## Si: silicon with 1 C, 1 O, 1 Si and 1 H added, structure 3da2f3
PBEsol results
relative energy (starting structure = 0): -0.53 eV

## HfO2: monoclinic HfO2 with 1 Ag, 2 N and 1 H added, and 3 O removed, structure e7799b
PBEsol results
relative energy (starting structure = 0): -0.17 eV